Computed values

We ran r²SCAN+rVV10 on a freestanding Hf0.5Zr0.5O2 membrane with (001) faces and 6 cation layers, derived from the polar oIII polymorph (Pca2_1) (Ps along c, interleaved Hf and Zr atomic layers, each surface carrying 3 H2O and the positive one donating 1 H⁺ to the negative one, counts per 26 Å² cell) (remark: not checked against measurements) and found that its mean Bader charge of H2O bound to no cations (at the polarization's negative face) is -0.02 e, its mean bond length of H2O bound to 1 cation (at the polarization's negative face) is 2.24 Å and its mean Bader charge of H2O bound to 1 cation (at the polarization's negative face) is -0.02 e.
When a freestanding HfO2 membrane with (100) faces and 6 cation layers, derived from the monoclinic P21/c polymorph (H2O adsorbed on both faces, 4 per 27 Å² on each) is calculated with r²SCAN+rVV10 (remark: not checked against measurements), the mean Bader charge of H2O bound to no cations (at the surface) is 0.00 e.
When a vacuum-separated ZrO2 (001) slab containing 6 cation planes and constructed from the tetragonal structure (space group P42/nmc) (hkl in the 3.6 × 3.6 × 5.2 Å cell setting, 4 H2O/26 Å² adsorbed on each face) is calculated with r²SCAN+rVV10 (remark: not checked against measurements; it may have no barrier to the lower form; only metastable), the mean Bader charge of H2O bound to no cations (at the surface) is 0.00 e, the mean bond length of H2O bound to 2 cations (at the surface) is 2.46 Å and the mean Bader charge of H2O bound to 2 cations (at the surface) is -0.02 e.